Q: What does DFT-r2SCAN give for CaMg₂Sb₂ (No. 164) (remark: without LO-TO splitting)?
A: The top optical phonon is 250 cm-1.

Task: estimate the DFT-HSE06 result for Li₃ClF₆ (No. 65) (remark: without LO-TO splitting).
Answer: top optical phonon 718 cm-1

Q: What does r²SCAN+rVV10 give for Ba2MgF6 (I4/mmm) (remark: without LO-TO splitting)?
A: The top optical phonon is 561 cm-1.

Task: estimate the DFT-r2SCAN result for Mg₆V₄O₁₃(AsO₄)₂ (No. 12) (remark: without LO-TO splitting).
Answer: top optical phonon 993 cm-1

Task: estimate the r²SCAN+rVV10 result for AlTaO₄ (No. 12) (remark: without LO-TO splitting).
Answer: top optical phonon 960 cm-1

Task: estimate the r²SCAN+rVV10 result for SnP2S6 (Fdd2) (remark: without LO-TO splitting).
Answer: top optical phonon 607 cm-1

Task: estimate the DFT-r2SCAN result for ZnInGaSe₄ (No. 82) (remark: without LO-TO splitting).
Answer: top optical phonon 258 cm-1

Q: What does DFT (LDA) give for K₂W₄O₁₃ (No. 168) (remark: without LO-TO splitting)?
A: The top optical phonon is 993 cm-1.